{"formula": "LuVPO", "sg": "Pmma", "case": "-1% biaxial strain in the (100) plane", "xc": "DFT-PBEsol", "volume [Å³ per atom]": 16}
{"formula": "Pt3Cu5", "sg": "I-4m2", "xc": "PET-OMat-S (machine-learned potential)", "volume [Å³ per atom]": 13}